Calculated properties

amorphous Fe71B19P10; r2SCAN (remark: a learned potential made the glass; this method failed its lab check); vibrational thermal conductivity at 300 K: 0.85 W/(m K)
Fe₀.₄₉Co₀.₃₁B₀.₂ metallic glass; r2SCAN (remark: a learned potential made the glass; this method failed its lab check); vibrational thermal conductivity at 300 K: 0.91 W/(m K)
Fe₀.₆₄B₀.₂₆Ta₀.₁ metallic glass; r2SCAN (remark: a learned potential made the glass; this method failed its lab check); vibrational thermal conductivity at 300 K: 0.70 W/(m K)
amorphous Ni74B26; r2SCAN (remark: a learned potential made the glass; this method failed its lab check); vibrational thermal conductivity at 300 K: 1 W/(m K)